Computed values

solution-phase reaction HCl + SiH(OSiH3)3 → H2 + SiCl(OSiH3)3 (solvent: water), pure water as a continuum only, non-dissociated solutes at 1 mol/L | DLPNO-CCSD(T)/CBS//B3LYP-D4 plus ωB97M-V/SMD solvation (remark: checked against only a few measurements) | Gibbs energy of reaction at 25 °C -75.6 kJ/mol
otherwise clean Si(001)-2×1, with its top layer of Ge, reaction Ge2H5* → GeH2* + GeH3* (decomposition of an adsorbed fragment; the group's GeH3 moves to a surface Ge atom that is three or more bonds from its site, and its Ge atom bonds to a surface Ge atom that is bonded to its site) at the two atoms of one dimer (Ge-Ge2H5 and Ge-H), 2.36 nm² cell | RPBE//r²SCAN+rVV10 (remark: not checked against measurements) | reaction energy (to the product, at the best site found) -0.32 eV
brookite TiO2 with 4 Al for Ti and 2 O vacancies in 8 formula units, stress-free, lowest-energy arrangement identified | HSE06 on r²SCAN+rVV10 geometries (remark: the same calculation in r2SCAN+rVV10 missed its lab check; the rutile cell is probably only metastable; the brookite cell is partly reconstructed; these methods wrongly put other TiO2 phases below rutile; the brookite cell's phonons weren't tested) | energy relative to the rutile phase -196.3 meV per formula unit
bromellite (BeO), Ge on the Be site (Ge_Be) | r²SCAN | Bader charge of the Ge atom (defect charge +2) 2.47 e | Bader charge of the Ge atom (defect charge +1) 1.85 e | Bader charge of the Ge atom (defect charge 0) 1.32 e | Bader charge of the Ge atom (defect charge -1) 0.71 e | Bader charge of the Ge atom (defect charge -2) 0.02 e | Bader charge of the Ge atom (defect charge -3) -0.63 e
loss of one I atom from adsorbed MoOI to the surface, forming MoO* and I*, on Si-terminated Mo3Si(110) | RPBE//rev-vdW-DF2 | activation barrier from the adsorbed reactant 0.46 eV
H2 adsorbed on Rh(111) already carrying 7.9 H adatoms per square nanometre, A = 1.01 nm² | RPBE//rev-vdW-DF2 (remark: the same calculation in rev-vdW-DF2 missed its lab check on clean surfaces; it may split as it lands) | change in adsorption energy from the clean surface (positive if weaker) 0.10 eV
interstitial N at the coincidence interface of B20 CoSi(001) with Ti(0001), most stable interstitial site, one solute atom per 1.15 nm², matched at 6:15 surface cells, rotated by 0°, Ti strained by 3.4% and -0.5% | r²SCAN (remark: not checked against measurements; an idealized interface, with no sites tried inside the Ti; the partner has distorted; the host has moments that may be an artifact; the interface was relaxed in a higher electronic state) | segregation energy from an interstitial site in bulk CoSi (negative if bound) -5.69 eV
a single Ir adatom on bare bixbyite In2O3(111), including any reaction with the surface | rev-vdW-DF2 (remark: the same calculation in r2SCAN+rVV10 missed its lab check; it reacts with the surface, and a lower structure may well be missing) | binding energy against the free atom (positive if bound) 4.82 eV
H-covered Ge(111) with one adatom bound to each topmost Ge, etch step (*Ge)3GeH + H2O(g) + H2O(g) → (*Ge)2GeH(OH) + *GeH + H2O(g) (H2O breaking the Ge-Ge back bond, with a second H2O as the proton's relay), in-plane cell area of 1.25 nm² | r²SCAN+rVV10 | Ge-O distance at the transition state (a bond that the reaction forms) 1.91 Å | O-H distance at the transition state (a bond that the reaction forms) 1.04 Å | Ge-H distance at the transition state (a bond that the reaction forms) 1.80 Å | O-H distance at the transition state (a bond that the reaction breaks, shorter of two) 1.31 Å | O-H distance at the transition state (a bond that the reaction breaks, longer of two) 1.45 Å | Ge-Ge distance at the transition state (a bond that the reaction breaks) 3.20 Å
amorphous phase of HfSiO4, reaction Hf-O + NH3 → Hf-NH2 + H-O of one molecule with one Hf-O bond, for a single typical 2.07 Å bond, target Hf 6-fold coordinated by O, leaving O attached to 1 Si and 2 Hf at 100° and 141° to the bond | r²SCAN on r²SCAN+rVV10 geometries (remark: not checked against measurements; a learned potential made the glass; the search is unsure in glasses with a metal) | energy of the molecule beside the bond before it reacts (relative to the free gas and the empty glass) -0.10 eV
the gas-phase ligand exchange Ni(CH2CHCH2)Cp + Zn(C2H5)2 → Ni(C2H5)Cp + Zn(CH2CHCH2)(C2H5) | ωB97M-V//ωB97X-D3(BJ) (remark: not checked against measurements; the saddle lies below the separated products) | activation enthalpy at 298 K (from separated reactants, singlet path) 8.3 kJ/mol
hydroxylated β-Ga2O3(010) surface (5.8 terminal OH nm⁻², 5.8 bridging OH nm⁻²) after substitution of F for 8.7 OH nm⁻², reaction OH(surface) + HF(g) → F(surface) + H2O(g), cell area 1.37 nm² | r²SCAN+rVV10 (remark: not checked against measurements; a rebuilt layer, which a real surface needn't reach) | mean reaction energy (from zero up to this coverage) -0.27 eV | mean reaction energy (from 5.8 per nm² up to this coverage) -0.21 eV
gaseous SnCl2(OH)2 | PBE0-D3(BJ) | Sn-Cl distance (centre to ligand) 2.306 Å | Sn-O distance (centre to ligand) 1.932 Å | intrinsic atomic orbital charge on the central Sn 1.61 e | Bader charge on the central Sn 2.28 e
bare Si(100), with buckled dimers (p(2×2)), N atom (bonded to 2 H and N, and to Si of the surface) of intact adsorbed N2H4, coverage 0.85 per nm² | HSE06 ΔSCF on r²SCAN+rVV10 geometries (remark: not checked against measurements; at best metastable, as a reacted form is lower) | core-level N 1s binding-energy shift (relative to N bonded to 2 H and N in gaseous N2H4) 1.14 eV
F_O defect in a-In-Zn-O (In/Zn = 1/5), average over sites | r²SCAN (remark: a learned potential made the glass; not checked against measurements; some of its traps are shallow in r2SCAN, and may ionise in a larger cell) | transition level below conduction band (+1/-1) -1.10 eV
initially clean GaAs(110) with 0.7 adsorbed HF molecules per nm², reaction HF(g) → HF(surface, split or whole), cell area 1.35 nm² | (RPA+rSE)@PBEsol//r²SCAN+rVV10 (remark: r2SCAN+rVV10 missed its lab check on metals) | mean reaction energy (from zero up to this coverage) -1.05 eV
hexagonal LuCd2 (space group P6/mmm, no. 191), J ∥ [0001] on (11-20), single crystal, Fuchs-Sondheimer-type diffuse surfaces with p = 0 | PBEsol + a Boltzmann size-effect model (remark: not checked against measurements; its bulk resistivity comes from a calculation that missed its lab check; the phonons aren't converged; the lattice has imaginary phonons at 295 K in one or more functionals) | thin-film resistivity at 295 K (5 nm thick) 17.5 μΩ cm | thin-film resistivity at 295 K (10 nm thick) 15.2 μΩ cm | thin-film resistivity at 295 K (20 nm thick) 14.0 μΩ cm
bare α-Al2O3(0001), C atom (bonded to 2 H, O and C) of intact adsorbed EtOH, coverage 0.73 per nm² | r²SCAN+rVV10 | bond length C-H 1.09 Å | bond length C-O 1.47 Å | bond length C-C 1.50 Å | height above the adsorbate-free surface's top heavy atom 2.8 Å
(100) LiF, reaction Li* + F* + H(Me2amd)(g) → Li(Me2amd)* + HF(g) (Me2amd = N,N'-dimethylacetamidinate) at a top Li atom (originally bonded to 5 F), cell area 1.18 nm² | HSE06-D3(BJ)//r²SCAN+rVV10 (remark: not checked against measurements) | reaction energy of the ligand's uptake 1.93 eV
amorphous In-Ga-Zn-O (In:Ga:Zn = 2:2:1), O atom (bonded to 2 In and 2 Zn; 3.44 Å from the defect) at interstitial H (charge +1; as a hydroxyl; nearest metals In at 2.5 Å, In at 2.7 Å, In at 2.7 Å, In at 2.7 Å and Zn at 2.7 Å) | HSE06 on r²SCAN geometries (remark: such values missed their lab check; a learned potential made the glass; includes a lasting rearrangement of the glass; the sign means little, as η is near 1) | quadrupole coupling C_Q of ¹⁷O -2.10 MHz
gaseous ZrEt | PBE0-D3(BJ) (remark: a ground state's spin is unsure) | dipole moment 0.49 D | HOMO energy -4.44 eV | calculated HOMO-LUMO gap 2.79 eV | zero-point energy 161.3 kJ/mol | standard entropy at 298 K 314 J/(mol K) | harmonic wavenumber of the strongest infrared band 3026 cm-1
W/Cl/W sandwich with bcc (110) leads and an Cl coverage of 12.3 atoms/nm², bottom-to-top order, close-packed directions parallel | PBEsol + Landauer transport (remark: the same calculation in r2SCAN missed its lab check on sharp joins of pure metals; an idealized interface; a lower structure may exist) | specific resistance 90.3 fΩ m² | mean electron reflection probability 98.8 % | Landauer conductance per area 0.01094 ×10¹⁵ S/m²
tetragonal W5Si3 (space group I4/mcm, no. 140), J ∥ [11-1] on (101), single crystal, Fuchs-Sondheimer-type diffuse surfaces with p = 0 | r²SCAN + a Boltzmann size-effect model (remark: not checked against measurements; its bulk resistivity comes from a calculation that missed its lab check) | thin-film resistivity at 295 K (5 nm thick) 60.5 μΩ cm | thin-film resistivity at 295 K (10 nm thick) 52.9 μΩ cm | thin-film resistivity at 295 K (20 nm thick) 49.2 μΩ cm
amorphous SiO2 with 4.1 OH/nm², reaction [C4H12NSi]* + Mo(CO)6 → [C4H12NSi]Mo(CO)5* + CO at a full inhibitor layer of bis(dimethylamino)dimethylsilane (bound by SiMe2(NMe2)2 + H* → SiC4H12N* + C2H7N; 2.1 per nm²), less one molecule per cell,, 1.45 nm² periodic slab, gas held at 10 Pa | transition-state theory on r²SCAN+rVV10 (remark: not checked against measurements; an unconfirmed saddle; one patch of a glass that a learned potential made; the reference layer relaxed to a lower form; the slab has a lower form; with estimated vibrations) | log10 of the prefactor of the reaction from the adsorbed state in s⁻¹ (250 °C) 12.8 | log10 of the rate constant of the reaction from the adsorbed state in s⁻¹ (250 °C) -3.8
cubic ordered InAs0.25P0.75 (space group P-43m, no. 215), B interstitial (B_i), ordered alloy | DD-RSH-CAM (remark: a lower state may be missing; this method missed its lab check) | lowest stable charge 0.00 e
TiN(111), with a full layer of O in the places of the next N, and H on one O in three, MoO2Cl2 adsorbed on a full inhibitor layer of trimethoxy(propyl)silane (bound by Si(nPr)(OMe)3 + H* → SiC5H13O2* + CH4O; 1.8 per nm²), 1.62 nm² cell | transition-state theory on r²SCAN+rVV10 (remark: not checked against measurements; the adsorbed precursor is ionized, so this holds only at about one per cell; with estimated vibrations) | Arrhenius activation energy of molecular desorption (400 °C) 0.77 eV | log10 of the prefactor of molecular desorption in s⁻¹ (400 °C) 16.4 | log10 of the rate constant of molecular desorption in s⁻¹ (250 °C) 9.0 | log10 of the rate constant of molecular desorption in s⁻¹ (400 °C) 10.7 | log10 of the rate constant of molecular desorption in s⁻¹ (550 °C) 11.7
bare Nb(110), etch step SF6(g) → 5 F (each on 3 Nb) + SF (on 3 Nb) (SF6 breaking its S-F bond), 1.23 nm² cell | transition-state theory on RPBE//r²SCAN+rVV10 (remark: not checked against measurements) | log10 of the rate of crossing the barrier in s⁻¹ (from the gas at 1 Torr, per free site, 600 °C) 1.5
monoclinic HfO2 (space group P2_1/c, no. 14), Cu on the Hf site (Cu_Hf), charge -2, spin 1/2, about C1 symmetry, nucleus: O with 1 Cu at 1.93 Å and 2 Hf at 2.01 to 2.08 Å, 1.93 Å from the atom with the most spin | r²SCAN on HSE06 geometries | quadrupole coupling eQVzz/h of ¹⁷O -2.43 MHz | net spin on the atom (in its Voronoi cell) 0.085 electrons
InGaZnO4 (amorphous), Zn atom (bonded to 4 O; 3.09 Å from the defect) at interstitial H (charge +1; as a hydroxyl; nearest metals Ga at 2.4 Å, Zn at 2.6 Å, Ga at 2.6 Å, Ga at 3.1 Å and Zn at 3.1 Å) | r²SCAN (remark: not checked against measurements; a learned potential made the glass; without the cell's charged background, about 0.2 eV higher per unit of positive charge; with the core hole its sign may differ) | initial-state Zn 1s binding-energy shift (relative to its element's mean in the defect-free film) 0.20 eV | initial-state Zn 1s binding-energy shift (relative to the same atom without the defect) 0.10 eV
bare Mo(110) slab, iodoethane adsorbed, supercell area of 1.12 nm² | transition-state theory on r²SCAN+rVV10 | Arrhenius activation energy of molecular desorption (250 °C) 1.48 eV | log10 of the prefactor of molecular desorption in s⁻¹ (250 °C) 16.2 | log10 of the rate constant of molecular desorption in s⁻¹ (150 °C) -1.4 | log10 of the rate constant of molecular desorption in s⁻¹ (250 °C) 2.0 | log10 of the rate constant of molecular desorption in s⁻¹ (350 °C) 4.3 | log10 of the rate constant of molecular desorption in s⁻¹ (450 °C) 5.9
8-formula-unit anatase TiO2 cell containing 2 Ga_Ti and 1 oxygen vacancy (V_O), space group C2/m, lowest-energy configuration sampled, fully relaxed at zero pressure, a ≤ b in the parent anatase frame | PBEsol on r²SCAN+rVV10 geometries (remark: not checked against measurements; the anatase cell is probably only metastable) | mean Born effective charge of Ga along a 3.70 e | mean Born effective charge of Ga along b 2.82 e | mean Born effective charge of Ga along c 4.03 e | mean Born effective charge of Ti along a 5.89 e | mean Born effective charge of Ti along b 5.30 e | mean Born effective charge of Ti along c 5.05 e
a single Pt adatom on Pd(111) | r²SCAN+rVV10 (remark: this method missed its lab check on barriers; the slab's magnetism may be an artefact) | hopping diffusion barrier in the easiest direction 0.156 eV